Calculated properties

An O atom (in O2; bonded to O, and to C of the surface) of reacted O2 (turned into CH3O2 (with CH3 from the slab, on Si)) on amorphous SiO2 with 4.1 Si-CH3 per nm² (coverage 0.69 per nm²) was studied in HSE06 ΔSCF on r2SCAN+rVV10 geometries (remark: its lab check passed, but had no case like this; one small patch, and a learned potential made the glass; other products may be lower; less sure, as electrons probably drifted into a level that the hole pulls down), where its binding energy Eb of the oxygen 1s level with respect to the vacuum level of the surface without adsorbates (calibrated to one measured line) equals 539.33 eV and its O 1s CLS relative to the substrate component equals 2.05 eV.